First-principles data

At the BLYP+D3 level, a freestanding sheet of Sb2Se3 (Pnma) (1 monolayer) shows a cleavage energy of 0.53 J/m2.
At the GLLB-SC level, Sn3GeHfSiN8 (Pm) (remark: doubtful) shows a harmonic mean of the directional hole effective masses of 1.824 m_e.
At the DFT-PBE level, ordered W0.5Mo0.5Te2 (P-6m2) shows a calculated width of the largest electronic gap close to EF of 0.735 eV and a calculated gap between the highest occupied and lowest unoccupied levels of 0.735 eV.
At the DFT-PBE level, a SrCu2Sb2(100) slab (P4/nmm) (film thickness 4.5 Å) (remark: doubtful: it includes the strain energy of another functional's geometry) shows a specific surface energy of 0.62 J/m2.
At the DFT-PBE level, a TaNbC(11-20) slab (P3m1) (film thickness 7.8 Å) shows a density of states N(E) averaged over approximately EF ± 0.2 eV of 0.632 states/eV per atom.
At the r2SCAN+rVV10 level, ordered Sc0.5Al0.5N (P4/mmm) shows an enthalpy of mixing ΔH_mix from the Fm-3m end members ScN and AlN of 221.0 meV atom⁻¹.
According to DFT-PBE, a WZ AlAs(10-10) slab (film thickness 3.5 Å) has a conduction band minimum below the vacuum level of 3.23 eV. When AlAs (F-43m) is measured, the electron affinity is 3.5 eV (approximate value).
At the PET-OMat-S (machine-learned potential) level, MnFe2Co2 (Immm) shows a heat of formation of 0.06 eV per atom.
According to DFT-PBEsol, Ga2Te2Se (Cc) has a mean atomic volume of 28.9 Å³ per atom.
At the DFT-PBEsol level, the (110) surface of InN (F-43m) (14.1 Å film) shows a calculated Eg of 0.31 eV. When bulk InN (zincblende, F-43m) is measured, the band gap is 0.61 eV (direct).
According to revTPSS, a Cd dopant on an Al site (Cd(Al)) (site 3 of 4) in W3Al5 (Pmmm) (doped with 10% cadmium) has a density of states N(E) averaged over approximately EF ± 0.4 eV of 0.591 states/eV per atom.
At the PET-OMat-S (machine-learned potential) level, Fe4Co6AlGa (I4/mmm) shows an arithmetic mean of the Voigt and Reuss shear moduli of 83.66 GPa, an E_VRH of 216.1 GPa, a highest zone-center phonon frequency of the computed cell of 328.2 1/cm and an enthalpy of mixing ΔH_mix from the P4/mmm end members Fe2Co3Al and Fe2Co3Ga of -0.146 meV atom⁻¹.
According to r2SCAN+D4, an ordered In0.25Al0.75N(11-20) slab (P3m1) (film thickness 8.0 Å) has a conduction band minimum below the vacuum level of 3.72 eV.
According to DFT-PBE, a (11-20) film of CdS (about 8 Å thick, with Te for the outermost S) has a nearest-neighbor distance averaged over all atoms of 2.607 Å, a height difference Δz between the highest and lowest atoms of 7.475 Å and a first-neighbor distance from a substitutional site to the film's host atoms of 2.776 Å.
At the DFT-PBE level, KNaMn2Fe2As4 (Cmm2) shows a magnetic moment of 0.62 μB/atom.
At the DFT-r2SCAN level, Al2CS (R3m) shows a harmonic mean of the directional hole effective masses of 0.501 m_e.
According to SevenNet-l3i5 (machine-learned potential), a CoMnN2(11-20) slab (R3m) (film thickness 7.4 Å) has a specific surface energy of 1.09 J/m2.
According to DFT (LDA), the (100) surface of KNi2Se2 (I4/mmm) (3.9 Å film) (remark: doubtful: it includes the strain energy of another functional's geometry) has a specific surface energy of 0.47 J/m2.
At the PET-OMat-S (machine-learned potential) level, a TiNbO4(100) slab (I-4m2) (film thickness 3.9 Å) shows a specific surface energy of 0.52 J/m2.
At the DFT-PBE level, Ga5AlN4P2 (P3m1) shows an a of 3.412 Å and a lattice constant c of 17.06 Å.
At the DFT (LDA) level, a P dopant on an As site (P(As)) (site 1 of 4) in GaAl5As6 (Pmm2) (on 1 of 12 sublattice sites) (remark: doubtful: it includes the strain energy of another functional's geometry) shows a substitution energy of -0.22 eV.
According to DFT-PBEsol, a Zr2CN(10-10) slab (R-3m) (film thickness 5.6 Å) has a density of states N(E) averaged over approximately EF ± 0.2 eV of 0.602 states/eV per atom.
According to DFT-r2SCAN, an IrMoO5(010) slab (Amm2) (film thickness 7.9 Å) (remark: doubtful: it includes the strain energy of another functional's geometry) has a specific surface energy of 0.79 J/m2.
At the r2SCAN+rVV10 level, a neutral Cd monovacancy (V(Cd)) (next to 4 Au, 4 Cd and 4 Ni) in Ni3Au2Cd3 (Pmmm) (32-site supercell) shows a density of states N(E) averaged over approximately EF ± 0.4 eV of 0.631 states/eV per atom.
At the DFT (LDA) level, the (110) surface of CsCl-type LiAg (Pm-3m) (11.2 Å film) shows an E_vac − EF of 3.79 eV.
At the DFT-PBE level, NiCu3 (Pmmm) shows a Fermi velocity averaged over the Fermi surface of 5.014 10⁵ m/s.
According to DFT-PBE, a substitutional C atom (C(Ge)) in Ge (on 1 of 32 sublattice sites) has an a of 5.693 Å, a mean dopant–neighbour distance over the 4 closest atoms of 2.112 Å and a change in cell volume per atom of -3.830 %.
At the DFT-PBEsol level, the (111) surface of K2S (Fm-3m) (4.3 Å film) (remark: doubtful: it includes the strain energy of another functional's geometry) shows a specific surface energy of 0.20 J/m2.
According to DFT-PBEsol, an In3Al2NAs4(010) slab (R3m) (film thickness 8.1 Å) has a conduction band minimum below the vacuum level of 4.41 eV.
At the DFT-PBE level, a neutral Si vacancy (site 4 of 4) in SiGe (Pm) (32-atom cell, Ge-rich) shows a ΔEf of 2.81 eV.
At the DFT-PBE level, a neutral Ti antisite on the Zr site (Ti(Zr)) in ordered Zr0.5Ti0.5C (R-3m) (28-site supercell) shows a mean outward relaxation of the nearest neighbours around the defect of -0.060 Å and a largest atomic shift in the host crystal of 0.061 Å.
At the DFT-PBEsol level, ordered GaTe0.5S0.5 (Pmn21) shows a heat of formation of -0.37 eV per atom.